Calculations on silver at the magnesium position in magnesium zinc selenide MgZn₇Se₈ (space group F4̄3m) (ordered alloy) with DFT-HSE06 yield a distance from the Ag atom to its nearest neighbour, Se (charge +1) of 2.52 Å, a displacement of the Ag atom from the lattice site (charge +1) of 0.03 Å, a distance from the Ag atom to its nearest neighbour, Se (charge 0) of 2.55 Å, a displacement of the Ag atom from the lattice site (charge 0) of 0.02 Å, a distance from the Ag atom to its nearest neighbour, Se (charge -1) of 2.56 Å and a displacement of the Ag atom from the lattice site (charge -1) of 0.02 Å.